Calculated properties

* ordered Hf0.25Zr0.25Ti0.5Ge0.5Si1.5 [C2, No. 5]: LAK density of electronic states g(E) within roughly 0.4 eV on either side of the Fermi level 0.313 states/eV per atom